DFT results

DFT (r2SCAN) run on Y2FeCoSi2 [#115] finished: normalized volume derivative of the magnetic moment, (V/M)(dM/dV) = 2.93, inverse volume compressibility = 90.7 GPa
DFT (r2SCAN) run on Li2Mg3GeSi [R3m] finished: atomic volume = 18.4 Å³/atom